First-principles data

TeSe<sub>2</sub> (R-3m); HSE06+D3; atomic volume 28 Å³ per atom
Fe<sub>5</sub>O<sub>8</sub> (P4<sub>3</sub>2<sub>1</sub>2); r2SCAN+U; atomic volume 11 Å³ per atom
NaBi3Se5 (C2/m); r²SCAN; electronic contribution to the dielectric constant 13.43
CsCuF<sub>3</sub> (I4/mcm); r2SCAN+U; net magnetization 0.0 μB per atom
Ga<sub>2</sub>OF<sub>4</sub> (P2<sub>1</sub>/c), (10-1)-oriented surface; r²SCAN; valence band maximum below the vacuum level 10.4 eV
Re<sub>4</sub>O (P-3m1); r²SCAN; computed energy gap 0.0 eV
CsBr3 (P63/mmc); HSE06+D3; atomic volume 34 Å³ per atom
YTa<sub>3</sub>O<sub>6</sub> (P6<sub>3</sub>/mcm); r²SCAN; shear modulus G 118 GPa; Young's modulus E 291 GPa